DFT results

crystal; space group; method; result
Al4PtFe3; Pmmm; r2SCAN; magnetic moment 0.0 μB/atom
NiV6As; Pm-3; r2SCAN; "interband ε2 (0.5 eV) 84; interband ε2 (0.75 eV) 65; interband ε2 (1 eV) 58; interband ε2 (1.25 eV) 61; interband ε2 (1.5 eV) 54; interband ε2 (2 eV) 32"
Al2Mg3; Cmmm; r2SCAN; "mean Bader basin volume (Mg) 11.8 Å³; mean Bader basin volume (Al) 32.4 Å³"
Au9Pt3La; C2/m; r2SCAN; "interband ε2 (3 eV) 13; interband ε2 (5 eV) 6.2"
NiNbTi; Fmmm; r2SCAN; "unscreened plasma energy of free electrons 3.03 eV; least unscreened plasma energy over polarisations 2.72 eV; lowest plasmon 9.71 eV; plasmonic quality −ε1/ε2 at 633 nm 0.32; sunlight absorbed by an opaque piece 35 %; daylight through a 10 nm film 18 %"
Pt5Ce3Si; Imma; r2SCAN; "electrons per atom (filled shells, Ce 5d) 2.3; band centre from the Fermi level (filled shells, Ce 5d) -2.98 eV; electrons per atom (filled shells, Ce 4f) 1.1; band centre from the Fermi level (filled shells, Ce 4f) -0.60 eV; electrons per atom (filled shells, Pt 5d) 8.9; band centre from the Fermi level (filled shells, Pt 5d) -3.45 eV"
La2Ni4AgP3; P-4m2; r2SCAN; states at the Fermi level 0.49 per eV per atom
PuLi2Se3; C2/m; r2SCAN; magnetic moment 0.0 μB/atom
CH2N5Rb; Pnma; r2SCAN+rVV10; "field gradient Vzz (H) 3.30 ×10²¹ V/m²; field gradient's asymmetry (H) 0.17; quadrupole coupling size (H) 0.228 MHz; highest NQR line (H) 0.180 MHz"
IrNiFe2; Cmmm; r2SCAN; "width of hyperbolic range 0.00 eV; mean interband ε2 from 800 to 2500 nm 53"
Ti3Se; I-4; r2SCAN; "width of hyperbolic range 0.00 eV; mean interband ε2 from 800 to 2500 nm 43"
Nb2Fe3Pt; P63/mmc; r2SCAN; "colour CIELAB (L*) 81; colour CIELAB (a*) 2; colour CIELAB (b*) 2; colour CIELAB (C*) 3"
K2RbAsCl6; R3; r2SCAN+rVV10 shifted to the HSE06 gap; "onset of direct absorption at 1 per μm 4.59 eV; theoretical onset above band gap 0.03 eV; onset of direct absorption at 10 per μm 4.64 eV; direct absorption at 589 nm 0.00 per μm; efficiency of an ideal solar cell 0.5 μm thick by direct absorption 0.0 %"
SnIn4S7; Pc; r2SCAN+rVV10; "electrons per atom (filled shells, In 5s) 0.9; band centre from the valence band top (filled shells, In 5s) -6.21 eV; electrons per atom (filled shells, In 5p) 1.5; electrons per atom (filled shells, Sn 5s) 1.8; band centre from the valence band top (filled shells, Sn 5s) -4.74 eV; electrons per atom (filled shells, Sn 5p) 1.6"
Cr7Mn; R-3m; r2SCAN; bulk modulus 81 GPa
Ru2BaP2; I4/mmm; r2SCAN; "unscreened plasma energy of free electrons 3.35 eV; least unscreened plasma energy over polarisations 2.60 eV; lowest plasmon 13.78 eV; sunlight absorbed by an opaque piece 55 %; daylight through a 10 nm film 35 %; width of hyperbolic range 0.02 eV"